Computed values

A Sn_Se center in HgZn2Se3 [Cc, no. 9] was studied in r2SCAN+rVV10, against HSE06's band edges, where its defect's donor level, below the conduction-band bottom equals 0.19 eV, its defect's acceptor level, above the valence-band top equals 1.25 eV and its defect's deepest level, from the nearer band edge equals 0.19 eV.
An Al_i center in BiIn3S4 [Cc, no. 9] was studied in a hydrogen-like model (on r2SCAN+rVV10's band mass) (remark: a hydrogen-like estimate), where its defect's donor level, below the conduction-band bottom equals 0.01 eV.
A Cd_i center in Ba6Ge2O [P21/c, no. 14] was studied in r2SCAN, against HSE06's band edges, where its defect's donor level, below the conduction-band bottom equals 0.33 eV and its defect's deepest level, from the nearer band edge equals 0.02 eV.
A Cd_Ga center in ordered Ga0.25Al0.75P [P-43m, no. 215] was studied in r2SCAN, against HSE06's band edges, where its defect's donor level, below the conduction-band bottom equals 2.15 eV, its defect's acceptor level, above the valence-band top equals 0.24 eV and its defect's deepest level, from the nearer band edge equals 0.24 eV.
A Zn_i center in ordered Bi2Se0.5S2.5 [C2/m, no. 12] was studied in a hydrogen-like model (on r2SCAN+rVV10's band mass) (remark: a hydrogen-like estimate), where its defect's donor level, below the conduction-band bottom equals 0.00 eV and its defect's deepest level, from the nearer band edge equals 0.00 eV.
Cr on Hf's site in Hf7TiO16 [P-1] was studied in r2SCAN, against HSE06's band edges, where its defect's donor level, below the conduction-band bottom equals 3.33 eV, its defect's acceptor level, above the valence-band top equals 1.78 eV and its defect's deepest level, from the nearer band edge equals 1.78 eV.
Within r2SCAN, against HSE06's band edges, a Cl_i center in CaSi2B2O8 [Pnma, no. 62] is found to have a defect's donor level, below the conduction-band bottom of 4.96 eV, a defect's acceptor level, above the valence-band top of 2.72 eV and a defect's deepest level, from the nearer band edge of 2.72 eV.
Within r2SCAN, against HSE06's band edges, a N_i center in wurtzite-stannite Cu2CdSiSe4 is found to have a defect's donor level, below the conduction-band bottom of 1.18 eV, a defect's acceptor level, above the valence-band top of 0.95 eV and a defect's deepest level, from the nearer band edge of 0.62 eV.